DFT results

Formula, Space group, Case, Functional, Remark, me* [mₑ]
Pb2HgS2I2, C2/m, -, TM, -, 0.40
zirconium disulfide, R-3m, "two-dimensional crystal, 1 layer", r2SCAN+D3(BJ), -, 0.53
SrSnTeO6, P312, -, SCAN+rVV10, -, 0.42
Y3Sc3In2N8, P2/m, -, optB88-vdW, -, 0.29
Cd4AsSe2I, I-42m, -, optPBE-vdW, -, 0.05
tungsten dichloride dioxide, Cc, "two-dimensional crystal, 2 layers", HSE12s, -, 0.48
Cu2ZrSe3, P2_1/m, -, mBEEF, -, 0.61
CsZnAs, C2/m, -, r2SCAN, doubtful, 0.28